Al3Ta(110) surface reaction CH3CH(CH2)CH3* → CH3C(CH2)CH3* + H* (Al-terminated slab, 17.2 at./nm² of preadsorbed Al), 1.4 nm² cell
functional: rev-vdW-DF2
remark: this method missed its lab check on clean surfaces' barriers; it binds differently on the clean surface
transition-state energy relative to that on the clean surface, both referenced to the gas phase: 0.37 eV

(101) face of α-cristobalite (SiO2) bearing 4.9 single silanols (≡Si–OH) per square nanometre, reaction O-Si(OEt)3* + O → O-Si(OEt)2(OCHMe)* + OH (hydrogen abstraction by a radical; following O-H* + Si(OEt)4 → O-Si(OEt)3* + EtOH; the grafted Si is bonded to one O of the surface), 1.63 nm² cell
functional: HSE06-D3(BJ)//r2SCAN+rVV10
calculated E_LUMO − E_HOMO of the thin slab before the step (surface states counted): 7.08 eV
vacuum-referenced highest occupied level of the unreacted slab: -7.99 eV
vacuum-referenced LUMO level of the slab prior to the reaction: -0.90 eV
calculated E_gap (thin slab, incl. surface states, after reaction, any gas product removed): 3.88 eV
slab HOMO energy vs. vacuum after reaction (any gas-phase product removed): -5.04 eV
vacuum-aligned lowest empty level of the slab after reaction and purge of any gaseous product: -1.16 eV

zinc-blende GaP (F-43m), Pb on Ga's site
functional: r2SCAN
number of unpaired spins in charge state +1: 0.0
number of unpaired spins in charge state 0: 1
number of unpaired spins in charge state -1: 0.0

solid Os(C7H10)(C6H6) (C7H10 has SMILES CC1=CCCC=C1), molecular crystal, space group P212121, 4 formula units per primitive cell, hypothetical packing copied from the Ru analogue
functional: r2SCAN+rVV10//rev-vdW-DF2
remark: the same calculation in rev-vdW-DF2 missed its lab check on differences between like compounds
Δ_subH at 298 K: 102.4 kJ mol⁻¹

clean GaN(10-10), ordered monolayer of the carboxylic acid C12H25NO2 (R-COOH → RCOO* + H*, R = 11-aminoundecyl, H* on a surface anion), 4.06 molecules per nm², 2 per cell
functional: optB88-vdW on rev-vdW-DF2 geometries
remark: not checked against measurements
energy change per molecule on reaction of the gas with the uncoated surface (negative if energy is released): -4.51 eV

reactant-side complex (gas-phase addition, RuOF4 + N2H4 → Ru(NH2NH)(OH)F4), singlet
functional: ωB97X-D3(BJ)
molar entropy at 298 K and 1 bar referenced to the isolated reactants: -158.8 J/(mol K)
Σq_Hirshfeld (atoms of reactant 1): -0.34 e

the gas-phase reaction ReMe(CO)5 → ReMe(CO)4 + CO
functional: a collision-limit estimate on PBE0-D3(BJ)
remark: not checked against measurements
log10 of the upper-bound first-order rate constant (s⁻¹) in the high-pressure limit at 200 °C: 0.3
log10 of the upper-bound first-order rate constant (s⁻¹) in the high-pressure limit at 300 °C: 3.4
log10 of the upper-bound first-order rate constant (s⁻¹) in the high-pressure limit at 400 °C: 5.6

zinc-blende GaAs (F-43m), Ga on As's site next to interstitial Li, in its lowest form at each charge
functional: r2SCAN
lowest principal value of the defect elastic dipole, q = -1, Fermi energy at the valence-band maximum (expansion positive): 4.4 eV
P2 (principal elastic dipole components ordered P1 ≤ P2 ≤ P3, positive = expansive), q = -1, EF = E_VBM: 4.4 eV
largest principal value of the elastic dipole tensor in charge state -1 with the Fermi level at the VBM (positive for lattice expansion): 5.9 eV